(1 1 0)-oriented cubic ZrSiO4 surface (No. 216), 8.8 Å film
functional: MACE-MPA-0+D3(BJ) (machine-learned potential)
surface energy per unit area: 1.3 J m-2

(1 1 0)-oriented tetragonal V2MnFe surface (No. 123), 8.0 Å film
functional: DFT-PBE
remark: doubtful: it includes the strain energy of another functional's geometry
surface energy per unit area: 2.7 J m-2

(1 0 0)-oriented orthorhombic VNbSe4 surface (No. 65), 8.7 Å film
functional: DFT-PBEsol
surface energy per unit area: 0.4 J m-2

(11-20)-oriented hexagonal Ni4InSb surface (No. 187), 8.4 Å film
functional: PET-OMat-S (machine-learned potential)
surface energy per unit area: 1.0 J m-2

(1 1 0)-oriented tetragonal Mg3ZnO4 surface (No. 123), 8.5 Å film
functional: DFT-PBE
surface energy per unit area: 0.8 J m-2

(11-20)-oriented rhombohedral NbSi3C4 surface (No. 160), 7.8 Å film
functional: DFT-r2SCAN
surface energy per unit area: 2.3 J m-2

(1 0 0)-oriented monoclinic Pb3S2Se surface (No. 12), 6.4 Å film
functional: PW91
remark: doubtful: it includes the strain energy of another functional's geometry
surface energy per unit area: 0.5 J m-2

(11-20)-oriented rhombohedral CdHgS2 surface (No. 160), 6.2 Å film
functional: PET-MAD-S 1.6 (machine-learned potential)
surface energy per unit area: 0.4 J m-2

(11-20)-oriented hexagonal TaC surface (No. 186), 3.4 Å film
functional: DFT-PBEsol
remark: doubtful: it includes the strain energy of another functional's geometry
surface energy per unit area: 2.5 J m-2
experiment: TaC (phase not stated): mean surface energy 1.29 J/m² (1373 K)

Ta2O5 (Cmmm), (100) surface, 5.8 Å film
functional: DFT-r2SCAN
surface energy per unit area: 0.8 J m-2

(1 1 0)-oriented cubic InP surface (No. 216), 6.2 Å film
functional: DFT-PBEsol
surface energy per unit area: 0.7 J m-2
experiment: surface energy 0.86 J/m² ((110) face, fracture surface energy)

(1 0 0)-oriented Fe2AlB2 MAB phase surface, 8.7 Å film
functional: DFT-r2SCAN
remark: doubtful: it includes the strain energy of another functional's geometry
surface energy per unit area: 3.2 J m-2